Calculated properties

Within r2SCAN+rVV10, Pm-3m LaCd(110) on P21/m Bi2In4S9(001) (remark: this method failed a lab check: work of separation) is found to have a work of separation of 2.12 J/m².
Within HSE06 with spin-orbit coupling where it matters, at 300 K, orthorhombic ordered ZnSn0.5Ge0.5N2 (space group Pmn21, #31) is found to have a density-of-states mass of the electrons in HSE06 of 0.17 mₑ.
Within r²SCAN, La3Au on amorphous ZrO2 (remark: a learned potential made the glass; this method failed a lab check: effective work function on HfO₂) is found to have an effective work function of 3.56 eV.
β-Al0.25Ga1.75O3/β-AlIn0.25Ga0.75O3 on β-AlIn0.25Ga0.75O3(010) was studied in a dielectric-dependent hybrid + spin-orbit coupling (remark: this method failed a lab check: barrier for holes), where its hole barrier from the first layer into the second equals 0.123 eV.
Within r2SCAN+rVV10, R-3c LaAlO3(01-12) on Cmc21 SrBi2Ta2O9(100) is found to have a shortest distance across of 2.13 Å.
The (01-12) surface of CsRb2LuNb2O8 (space group P-3m1) was studied in r²SCAN, where its surface energy equals 0.5 J/m².
tetragonal Y2InGe2 (space group P4/mbm, #127) was studied in r²SCAN, where its formation energy equals -0.8 eV per atom.
Within r2SCAN+rVV10, a (100)-oriented NaCl-type indium(II) telluride surface is found to have a surface energy of 0.4 J/m².
Within HSE, trigonal tellurium(VI) oxide (space group P-31c, #163) is found to have a least vertical distance from the electrons' band to the next, near its edge, in HSE06, up to 5 eV of 2.63 eV.
orthorhombic DyNiGe2 (space group Immm, #71) was studied in r2SCAN+rVV10, where its work of adhesion to Al(111) by r2SCAN+rVV10 equals 1.99 J/m².
Within r2SCAN+rVV10 with HSE06 band edges, hexagonal GaN(10-10) contacted by Ni2B(101) (remark: this method failed a lab check: a barrier's change between two metals on one substrate) is found to have an electron barrier of 1.33 eV and a hole barrier of 1.87 eV.
a Co2FeAl(110)/CaTiO3(001) stack was studied in r2SCAN+rVV10 (remark: this method failed a lab check: work of separation), where its work of separation equals 1.12 J/m².
Within r2SCAN+rVV10 with HSE06 band edges, P42/mnm SnO2(110) on P-4m2 AlInP2(100) [zincblende (110)], fit 3 is found to have a valence offset (film less substrate) of -2.18 eV and a conduction offset (film less substrate) of -1.51 eV.
the BaIr–a-Al2O3 interface was studied in r²SCAN (remark: a learned potential made the glass; this method failed a lab check: effective work function on HfO₂), where its effective work function equals 3.45 eV.
Within r2SCAN+rVV10, Fm-3m AgBr(110) on Cmc21 BaZnF4(010) is found to have a work of separation of 0.472 J/m², a shortest distance across of 2.46 Å and an interface dipole of 1.20 eV.
Within r²SCAN, D019 ZrNi3 (space group P63/mmc) is found to have a shear modulus of 78 GPa and a Young's modulus of 205 GPa.
Within r²SCAN, the IrNi–a-HfO2 interface (remark: a learned potential made the glass) is found to have a work function of the parted electrode of 4.63 eV and a unrelaxed work of separation of 2.07 J/m².
Within r2SCAN+rVV10 with HSE06 band edges, the K2Te(110)/MgAl2O4(110) heterojunction is found to have a valence offset (film less substrate) of 1.98 eV and a conduction offset (film less substrate) of -2.51 eV.
Within r2SCAN+rVV10 with HSE06 band edges, 1L-In2Se3-oct/1L-GaSe is found to have an electron barrier from the lower sheet into the upper of -1.92 eV.
Within r2SCAN+rVV10, Pmc21 InGaN2(100) [wurtzite (11-20)] on P63mc ZnO(11-20), fit 2 is found to have a work of separation of 3.42 J/m², a shortest distance across of 1.93 Å and an interface dipole of 0.595 eV.
Within r²SCAN, rhombohedral ordered Hf0.75Ti1.25C (space group R3m, #160) is found to have a density of 7.80 g/cm³, an energy above competing phases of 36 meV/atom, a cohesive energy of 6.81 eV/atom and a states at Fermi level of 0.35 per eV per atom.
In0.125Ga0.875As/GaAs0.6875Sb0.3125 on GaAs(001) was studied in HSE06 + spin-orbit coupling, where its electron barrier from the first layer into the second equals 0.223 eV, its hole barrier from the first layer into the second equals -0.404 eV, its calculated first layer's gap equals 1.09 eV and its calculated second layer's gap equals 0.909 eV.
the KCl(100)/InSb(110) heterojunction was studied in r2SCAN+rVV10 with HSE06 band edges, where its valence offset (film less substrate) equals -3.76 eV and its conduction offset (film less substrate) equals 2.74 eV.
Within GGA-PBEsol, hexagonal LuIr3Ga2 (space group P6/mmm, #191) is found to have a density of 14.84 g/cm³, an energy above competing phases of 99 meV/atom and a states at Fermi level of 0.48 per eV per atom.
Within r2SCAN+rVV10 with HSE06 band edges, the BaSrTi2O6(100) [perovskite (110)]/PbTe(110) heterojunction is found to have a valence offset (film less substrate) of -2.77 eV and a conduction offset (film less substrate) of 0.152 eV.
InAs1−xPx (x = 0.25)/InP, pseudomorphic on InP(001) was studied in HSE06 + spin-orbit coupling, where its electron barrier from the first layer into the second equals 0.352 eV, its hole barrier from the first layer into the second equals 0.462 eV, its calculated first layer's gap equals 0.570 eV and its calculated second layer's gap equals 1.38 eV.
Within r²SCAN, cubic ordered CaTe0.125S0.875 (space group Fm-3m, #225) is found to have a density of 2.88 g/cm³, an energy above competing phases of 41 meV/atom and a cohesive energy of 4.83 eV/atom.
Within r2SCAN+rVV10, a TaS2(0001)/CuAl2(110) stack is found to have a work of separation of 1.22 J/m², a shortest distance across of 2.33 Å and a contact potential of 1.54 eV.
the monoclinic HfO2(10-1)/Rb2PtCl6(110) heterojunction was studied in r2SCAN+rVV10 with HSE06 band edges, where its valence offset (film less substrate) equals 1.34 eV and its conduction offset (film less substrate) equals 3.99 eV.
Within r2SCAN+rVV10, Fm-3m Pt(100) on Fm-3m SrSe(100) is found to have a shortest distance across of 2.51 Å and an interface dipole of 2.47 eV.
a NaCl(100)/AlGaAs2(001) [zincblende (100)] stack was studied in r2SCAN+rVV10, where its work of separation equals 0.407 J/m², its shortest distance across equals 2.93 Å and its interface dipole equals -1.11 eV.
Within r2SCAN+rVV10, a CaSO4(100)/BiPO4(10-10) stack is found to have a shortest distance across of 2.28 Å.